Compound, Case, Functional, Remark, Result
reaction Ru(PhEt)(chd)* → Ru(chd)* + PhEt* on Ru(0001) precovered with 3.8 NH per nm², "1.59 nm² cell, PhEt: ethylbenzene, chd: 1,3-cyclohexadiene", r²SCAN+rVV10//rev-vdW-DF2, the same calculation in rev-vdW-DF2 missed its lab check on clean surfaces' barriers, "E_TS − E_IS, with the adsorbed reactant as initial state 1.21 eV"
H₂(ads) → 2 H(ads) on acac-covered Mo(110) (1.7 ligands nm⁻²), "1.75 nm² cell, acac: acetylacetonate", rev-vdW-DF2, this method missed its lab check on clean surfaces' barriers; the search may have missed a lower arrangement of the layer, "E_TS − E_IS, with the adsorbed reactant as initial state 0.12 eV; activation barrier for the back reaction starting from separately adsorbed products 1.25 eV; energy of the activated complex relative to the reactant in the gas phase -0.30 eV"